| compound | symmetry | system | theory | result | expt. |
|---|---|---|---|---|---|
| marcasite-type ruthenium diphosphide | Pnnm, #58 | Mn(Ru) center, 1 in 8 | r2SCAN+rVV10 | calculated widest gap near the Fermi level 0.224 eV; calculated gap between filled and empty levels 0.224 eV | undoped RuP2 (Pnnm): optical gap 0.8 eV (298 K) |
| In2AlAs2Sb | P3m1 | Si substituting for Sb, under -1.6% of biaxial strain in the (0001) plane (on the ordered crystal's own axes), 1 in 4 | GGA-PBEsol | calculated gap between filled and empty levels 0.000 eV | - |